{"formula": "Pd2Si", "sg": "P-62m, no. 189", "case": "freestanding (11-20) thin film (t = 0.65 nm), 10-atomic-layer slab with inequivalent surfaces, Pd termination on top, cleaved 0.44 Å above the next Pd layer", "xc": "DFT (r2SCAN)", "density of states at the Fermi level [states/(eV atom)]": 0.311}
{"formula": "S vacancy near the interface between amorphous HfO2 and monolayer MoS2, HfO2 on top", "case": "1.5 Å into the monolayer MoS2 from interface 1, total charge 0, reaction: the S vacancy + H2 → 2 H on its cations", "xc": "HISS", "remark": "one path at one site in one model; a lower spin state wasn't relaxed; not checked against measurements", "forward barrier [eV]": 0.14, "reverse barrier [eV]": 0.83, "reaction energy (final less initial state) [eV]": -0.69}
{"formula": "Nb adatom on a free-standing 1H-MoS2 monolayer with a nearest-neighbour S divacancy in the top layer", "xc": "HSE06+rVV10 on r2SCAN+rVV10 geometries", "remark": "not checked against measurements; from below, a trap on the path costs more to leave", "barrier to pass through the sheet from where it lands (from above) [eV]": 3.63, "barrier to pass through the sheet from where it lands (from below) [eV]": 0.74}
{"formula": "clean monoclinic HfO2(-111)", "case": "ordered monolayer of the phosphonic acid C11H25O3P (R-PO(OH)2 → RPO3H* + H*, R = undecyl, H* on a surface anion), surface density 4.58 molecules per nm², 2 in each cell", "xc": "rev-vdW-DF2", "remark": "not checked against measurements; a proton has passed between the heads, so the equation gives their average form", "reaction energy per molecule (from the uncoated surface and the gas, negative if favourable) [eV]": -3.43, "reaction energy per area (from the uncoated surface and the gas, negative if favourable) [eV/nm²]": -15.7}
{"formula": "(10-10)-plane 180° domain wall of wz-ZnS", "case": "IDB* zigzag inversion domain boundary, +2% biaxial strain perpendicular to the c axis", "xc": "r2SCAN+rVV10", "remark": "this method missed its lab check", "expansion across the wall [pm]": 8}
{"formula": "InGaZnO4 (amorphous)", "case": "O atom (neighbours Zn at 1.97 Å (which has 3 O), Ga at 1.98 Å (5 O), Ga at 2.02 Å (5 O), In at 2.07 Å (5 O); 2.6 Å from the defect) at an O vacancy (charge +1; the missing O was bonded to 3 In and 1 Zn; nearest metals Zn at 1.8 Å, In at 2.2 Å, In at 2.4 Å, In at 2.5 Å and Zn at 3.0 Å)", "xc": "HSE06 on r2SCAN geometries", "remark": "not checked against measurements; a learned potential made the glass; this form is never the stable one in HSE06", "isotropic ¹⁷O hyperfine coupling [MHz]": -49.9, "principal ¹⁷O hyperfine value (smallest in size) [MHz]": -42.2, "principal ¹⁷O hyperfine value (middle in size) [MHz]": -42.3, "principal ¹⁷O hyperfine value (largest in size) [MHz]": -65.2}
{"formula": "gas-phase reaction GeI → Ge + I", "xc": "a collision-limit estimate on CCSD(T)//PBE0-D3(BJ)", "remark": "not checked against measurements; spin-orbit coupling is treated only roughly", "log10 of an upper bound on the high-pressure rate constant in s⁻¹ (200 °C)": -15.1, "log10 of an upper bound on the high-pressure rate constant in s⁻¹ (300 °C)": -10.0, "log10 of an upper bound on the high-pressure rate constant in s⁻¹ (400 °C)": -6.4}
{"formula": "α-AlF3, (11-20) surface", "case": "reaction AlH3* → Al vacancy + AlH3(g) at a top Al atom (originally bonded to 5 F), surface unit cell of 1.39 nm²", "xc": "HSE06-D3(BJ)//r2SCAN+rVV10", "remark": "not checked against measurements; a state may be metastable", "desorption energy of the etch product [eV]": 2.99}